Computed values

a learned potential, on slabs that it relaxed and DFT didn't gives SrPdF4 [I4/mcm, no. 140] a weighted surface energy ⟨γ⟩ from the Wulff construction (slabs optimised with an ML potential, not with DFT) of 0.56 J/m^2, an area fraction of the dominant facet family in the Wulff shape (MLIP-relaxed slabs, no DFT relaxation) of 50 %, an equilibrium crystal shape (ECS) flatness (slabs relaxed by ML potential, not DFT) of 1.11, an elongation of the Wulff polyhedron based on surface slabs relaxed by a machine-learned force field instead of DFT of 1 and a Wulff shape sphericity (MLIP-relaxed slabs, no DFT relaxation) of 0.86.
a learned potential, on slabs that it relaxed and DFT didn't predicts that YCu2TlP2 [P-3m1, no. 164] (face: (0 0 1)) has a weighted surface energy ⟨γ⟩ from the Wulff construction (slabs optimised with an ML potential, not with DFT) of 0.71 J/m^2, an area fraction of the dominant facet family in the Wulff shape (MLIP-relaxed slabs, no DFT relaxation) of 47 %, an equilibrium crystal shape (ECS) flatness (slabs relaxed by ML potential, not DFT) of 2.52, an elongation of the Wulff polyhedron based on surface slabs relaxed by a machine-learned force field instead of DFT of 1, a Wulff shape sphericity (MLIP-relaxed slabs, no DFT relaxation) of 0.78 and a proportion of the equilibrium habit covered by {001} faces, based on MLP-relaxed slabs without DFT re-relaxation of 47 %.